## thermal ALD of Ni on Ni(111) from Ni(CO)4, then O2, then H2, doses: 10 Pa for 2 s then 100 Pa for 10 s then 100 Pa for 10 s, with 5 s purges
a mean-field microkinetic model on optB88-vdW//rev-vdW-DF2 (worse than guessing on published processes) results
remark: this model missed its lab check; the model has no sink for the precursor's carbon, so any that stays limits growth; no sign that the precursor is stable; saturation is unsure, as dense layers rebuild the surface
upper edge of the ALD window within the scanned range of 50 to 400 °C: 50 °C